Computed values

Formula & Space group & Case & Method & Remark & Result & experiment \\
\hline
NbWCN & Pmm2, orthorhombic & under +6.75% shear between [010] and [001] & GGA-PBEsol & - & DOS within ~0.2 eV of E$_{F}$ 0.111 states/eV per atom & - \\
ZnSc2S4 & - & sheet & PW91 & doubtful & DOS within ~0.2 eV of E$_{F}$ 0.316 states/eV per atom & - \\
RuSi & P6$_{3}$/mmc, hexagonal & at 4.5 GPa & GGA-PBEsol & - & DOS within ~0.2 eV of E$_{F}$ 0.507 states/eV per atom & - \\
bcc Fe & - & -2% isotropic strain within the (001) plane & r²SCAN & - & DOS within ~0.2 eV of E$_{F}$ 0.711 states/eV per atom; Fermi-surface average of v$_{F}$ 4.413 10⁵ m/s; spin polarization ratio near the Fermi energy -66.19 %; maximum local spin moment 2.646 Bohr magnetons & unstrained Fe (α, Im-3m): ordered moment 2.175 μB (for Fe, 300 K, spin moment) \\
Pt3Se2Te4 & C2/m & C2/m order with 44% unlike pairs & PBE+D3(BJ) & - & DOS within ~0.2 eV of E$_{F}$ 0.352 states/eV per atom; E − E(Cm ordering) -5.517 meV per atom & - \\
Cu2SeBr2 & Pmmm & at 2 GPa & LDA & - & DOS within ~0.2 eV of E$_{F}$ 0.684 states/eV per atom & - \\
B27 TiSi & - & +3% isotropic strain within the (100) plane & LDA & - & DOS within ~0.2 eV of E$_{F}$ 0.315 states/eV per atom; energy relative to the unstrained structure 23.39 meV per atom; average in-plane normal stress (+ tensile, − compressive) 8.456 GPa & - \\
MoW$_{2}$N$_{3}$ & I4/mmm, tetragonal & - & GGA-PBE & - & DOS within ~0.2 eV of E$_{F}$ 0.312 states/eV per atom & - \\